First-principles data

Calculations on rhombohedral As₃CS₃Sc₈ [No. 166] with r²SCAN yield a N(E_F) of 0.55 per eV per atom.
Calculations on Mg4RhPt2 [R-3m] with r²SCAN yield a DOS(E_F) (with SOC) of 0.30 per eV per atom and an atomisation energy per atom including spin-orbit effects of 3.86 eV atom⁻¹.
Calculations on Hf2NbZn [P4/mmm] with r²SCAN yield a width of the energy range where the principal components of Re ε differ in sign of 0.00 eV and a ⟨ε_2^inter⟩ (800–2500 nm) of 44.
With r2SCAN+rVV10, we obtain for orthorhombic SiTe₃Y₄ [No. 65] a N(E_F) of 0.39 per eV per atom.
With r²SCAN, we obtain for ScMn3Rh4 [Im-3m] a color coordinate L* of 76, an a* of 6, a CIELAB b* (+ yellow, − blue) of 5 and a CIELAB chroma of 8.
With r²SCAN, we obtain for tetragonal Na₃Tl₅ [No. 139] an interband contribution to ε_2 at 0.5 eV of 99, an interband contribution to ε_2 at 0.75 eV of 57, an interband contribution to ε_2 at 1 eV of 34, an interband contribution to ε_2 at 1.25 eV of 23, an interband contribution to ε_2 at 1.5 eV of 13 and an interband contribution to ε_2 at 2 eV of 5.7.
With r²SCAN, we obtain for hexagonal NiPY [No. 194] an Y 4d orbital occupancy per atom of 2.1, an occupied Y 4d band center relative to the Fermi level of -2.92 eV, a Ni 3d orbital occupancy per atom of 8.9, an occupied Ni 3d band center relative to the Fermi level of -2.07 eV, a P 3p orbital occupancy per atom of 4.0 and an occupied P 3p band center relative to the Fermi level of -3.96 eV.
With r2SCAN shifted to the HSE06 gap, we obtain for KCuZrSe3 [Cmcm] a long-wavelength limit of the optical refractive index n_∞ of 2.89, a clamped-ion dielectric permittivity ε(∞) of 8.35, an index of refraction at 589 nm of 3.48, a Δn(λ → ∞) of 0.594, a 589 nm birefringence of 1.162 and a direct absorption onset at α = 1 μm⁻¹ of 1.06 eV.